CaCdBiF (P4/nmm, #129) was studied in r2SCAN+D4+SOC, where its electronic DOS in a window of about ±0.4 eV centered on the Fermi energy equals 0.041 states/eV per atom.

AuHg3S2 (Pmma, #51) was studied in PBE+D3(BJ), where its electronic DOS in a window of about ±0.4 eV centered on the Fermi energy equals 0.354 states/eV per atom.

ZrTi3N4 (Cmmm) was studied in revPBE, where its electronic DOS in a window of about ±0.4 eV centered on the Fermi energy equals 0.427 states/eV per atom.

Within AM05, PdNi7Ge4Si4 (Pm, #6) is found to have an electronic DOS in a window of about ±0.4 eV centered on the Fermi energy of 0.305 states/eV per atom.

Li substituting for Pd (11-fold site) in Pd6GeSi2 (P31m) (1 in 18) was studied in PBEsol, where its electronic DOS in a window of about ±0.4 eV centered on the Fermi energy equals 0.182 states/eV per atom.

Within AM05, FeB-type titanium monosilicide (Pnma, #62) is found to have an electronic DOS in a window of about ±0.4 eV centered on the Fermi energy of 0.400 states/eV per atom.

A neutral vacancy on the Ru sublattice (V_Ru) in YRu2Si2 (I4/mmm, #139) (cell size N_atoms = 25) was studied in rev-vdW-DF2, where its electronic DOS in a window of about ±0.4 eV centered on the Fermi energy equals 0.538 states/eV per atom.

Within r2SCAN, a Zr-on-Y substitution (Zr_Y) in rock-salt yttrium phosphide (Fm-3m, #225) (x_Zr = 25%) is found to have an electronic DOS in a window of about ±0.4 eV centered on the Fermi energy of 0.194 states/eV per atom.

Within vdW-DF, W2Re2S4Te3Se (Pm) is found to have an electronic DOS in a window of about ±0.4 eV centered on the Fermi energy of 0.442 states/eV per atom and a largest single-site spin moment (m_max) of 0.010 μB.

Within rev-vdW-DF2, ScVS2Se2 (P3m1, #156) is found to have an electronic DOS in a window of about ±0.4 eV centered on the Fermi energy of 0.491 states/eV per atom, a spin polarisation in the vicinity of the Fermi level of -9.66 % and a largest single-site spin moment (m_max) of 0.844 μB.

Within PBEsol, Nb3Mo3Al2 (Pmm2) (remark: doubtful) is found to have an electronic DOS in a window of about ±0.4 eV centered on the Fermi energy of 0.820 states/eV per atom.

W2CuAl5 (P4/mmm, #123) was studied in PBEsol, where its electronic DOS in a window of about ±0.4 eV centered on the Fermi energy equals 0.161 states/eV per atom.

Al2AsI (Cm, #8) was studied in rVV10, where its electronic DOS in a window of about ±0.4 eV centered on the Fermi energy equals 0.149 states/eV per atom.

A neutral O interstitial (O_i) in Ba2PdO3 (Immm, #71) (cell size N_atoms = 30) was studied in r2SCAN, where its electronic DOS in a window of about ±0.4 eV centered on the Fermi energy equals 0.140 states/eV per atom.

Within revPBE, ruthenium aluminide (R-3m, #166) ((111) biaxial strain, ε_∥ = +1%) is found to have an electronic DOS in a window of about ±0.4 eV centered on the Fermi energy of 0.745 states/eV per atom.

Within LDA, a Hg-on-Al substitution (Hg_Al) (site 2 of 3) in TaAl5 (P6322, #182) (x_Hg = 10%) is found to have an electronic DOS in a window of about ±0.4 eV centered on the Fermi energy of 0.511 states/eV per atom.

NbSSe (P-3m1, #164) was studied in GFN1-xTB (tight binding), where its electronic DOS in a window of about ±0.4 eV centered on the Fermi energy equals 1.022 states/eV per atom.

Within PBEsol, a Sn-on-Si substitution (Sn_Si) in NiSiAs (F-43m, #216) (1/8 substitution) is found to have an electronic DOS in a window of about ±0.4 eV centered on the Fermi energy of 0.538 states/eV per atom.

Within PBEsol, a Sn-on-Ti substitution (Sn_Ti) in corundum-type titanium(III) oxide (x_Sn = 25%) (remark: doubtful) is found to have an electronic DOS in a window of about ±0.4 eV centered on the Fermi energy of 0.683 states/eV per atom.

ordered NiSi0.25Ge0.75 (Pm, #6) was studied in r2SCAN+SOC, where its electronic DOS in a window of about ±0.4 eV centered on the Fermi energy equals 0.306 states/eV per atom.

An As-on-C substitution (As_C) in Li2Fe2CS (P4mm, #99) (1/4 substitution) was studied in PBEsol (remark: doubtful), where its electronic DOS in a window of about ±0.4 eV centered on the Fermi energy equals 0.431 states/eV per atom.

Within r2SCAN, PtPdSi2 (P21/m) (under -3% of biaxial strain in the (010) plane (on the ordered crystal's own axes)) is found to have an electronic DOS in a window of about ±0.4 eV centered on the Fermi energy of 0.216 states/eV per atom.

Ga4N3As (P3m1) was studied in LAK, where its electronic DOS in a window of about ±0.4 eV centered on the Fermi energy equals 0.071 states/eV per atom.

Ni5Al3 (Cmmm, #65) (biaxially strained by -2% in the (001) plane (tetragonal {110})) was studied in PBEsol, where its electronic DOS in a window of about ±0.4 eV centered on the Fermi energy equals 0.457 states/eV per atom.